First-principles data

1. thermal ALD of Ru on Ru(0001) using RuO₄ and NH₃, doses: 10 Pa for 2 s then 100 Pa for 10 s, with 5 s purges: a mean-field microkinetic model on rev-vdW-DF2 (worse than guessing on published processes) (remark: this model missed its lab check; rests on which adsorbates are assumed to crowd each other; the precursor may go on decomposing, so the real window may end far lower; the film may be impure) lowest temperature of the ALD window (scanned from 50 to 400 °C) 350 °C, highest temperature of the ALD window (scanned from 50 to 400 °C) 400 °C
2. Ir(acac)3/purge/O₂/purge/NH₃/purge recipe for thermal ALD of Ir on Ir(111), doses: 10 Pa for 2 s then 100 Pa for 10 s then 100 Pa for 10 s, with 5 s purges, acac: acetylacetonate: a mean-field microkinetic model on r2SCAN+rVV10//rev-vdW-DF2 (worse than guessing on published processes) (remark: this model missed its lab check; the model has no sink for the precursor's carbon, so any that stays limits growth) lowest temperature of the ALD window (scanned from 50 to 400 °C) 225 °C
3. thermal ALD of rhodium on (111)-oriented rhodium by sequential exposure to Rh(C₂H₄)₂(acetylacetonate) and O₃, doses: 10 Pa for 2 s then 100 Pa for 10 s, with 5 s purges, acac: acetylacetonate: a mean-field microkinetic model on r2SCAN+rVV10//rev-vdW-DF2 (worse than guessing on published processes) (remark: this model missed its lab check; depends on steps whose barriers are unknown; the model has no sink for the precursor's carbon, so any that stays limits growth; the slab's lower magnetic state isn't used) lowest temperature of the ALD window (scanned from 50 to 400 °C) 150 °C
4. thermal ALD of Ni2Si on Ni-terminated δ-Ni2Si(100) (axes b < a < c) from Ni(tmeda)Cl2, then SiCl4, then H2, doses: 10 Pa for 2 s then 100 Pa for 10 s then 100 Pa for 10 s, with 5 s purges, tmeda: tetramethylethylenediamine: a mean-field microkinetic model on optB88-vdW//rev-vdW-DF2 (worse than guessing on published processes) (remark: this model missed its lab check; growth from the precursor alone may be false; the model has no sink for the precursor's carbon, so any that stays limits growth; a dose's limit may be the assumed depth at some temperatures) lowest temperature of the ALD window (scanned from 50 to 400 °C) 125 °C
5. thermal ALD of Mo on Mo(321) from MoF6, then SiH4, doses: 10 Pa for 2 s then 100 Pa for 10 s, with 5 s purges: a mean-field microkinetic model on r2SCAN+rVV10//rev-vdW-DF2 (worse than guessing on published processes) (remark: this model missed its lab check; every site acts as a step edge in the model; some by-products' volatility is assumed; near this end, the outcome rests on a by-product's vapour pressure, which is very unsure) lowest temperature of the ALD window (scanned from 50 to 400 °C) 75 °C